Calculated properties

According to HSE06, a Hf atom (bonded to 6 O at 1.92 to 2.22 Å; 4.0 Å from the defect's centre; 1.7 Å into the monoclinic HfO2 from the interface) at interstitial H (charge +1; 0.5 Å into the amorphous SiO2 from the interface) in a stack of monoclinic HfO2(001) on amorphous SiO2 (remark: one small model of the interface) has an IAO partial charge on Hf in the ground state of 1.51 e.
At the LAK on r2SCAN geometries level, an O atom (bonded to 2 Ga and 2 Zn; 3.18 Å from the defect) at an O vacancy holding two H (charge +2; as one H on metal and a hydroxyl; the missing O was bonded to 2 Ga and 1 Zn; nearest metals Ga at 1.8 Å, Ga at 1.9 Å, Zn at 2.6 Å, Zn at 3.2 Å and Ga at 3.4 Å) in amorphous mixed oxide of indium, gallium and zinc in the atomic proportions 1:3:6 (remark: such values missed their lab check; a learned potential made the glass) shows a C_Q(¹⁷O) of 2.19 MHz.
According to r2SCAN with a full core hole, an O atom (neighbours Ga at 1.82 Å (which has 4 O), Zn at 2.03 Å (4 O), In at 2.10 Å (6 O)) in a-InGaZnO4 model prepared by cooling at 3 K/ps (undefected host, quenched structure no. 5, broadening width 1 eV, energies corrected to reproduce the experimental peak in ZnO) (remark: such values missed their lab check; a learned potential made the glass) has an O K-edge XANES onset energy at σ = 0.25 Mb of 532.25 eV, an absorption-weighted mean photon energy ⟨E⟩ at the O K edge from 528 to 548 eV of 538.42 eV, a 1st peak energy in O K-XANES (of 2 peaks) of 534.1 eV and an O K-edge photoabsorption peak location (no. 2 of 2) of 538.6 eV.
At the r2SCAN level, Mg_Al–Cl_O in sapphire (Al2O3) (charge 0, atom: Al with 5 O at 1.78 to 2.01 Å and 1 Cl at 2.12 Å, 2.1 Å from the defect) shows an Al Bader charge q (ground state) of 2.49 e and a defect-induced change in the Bader charge on aluminum of -0.02 e.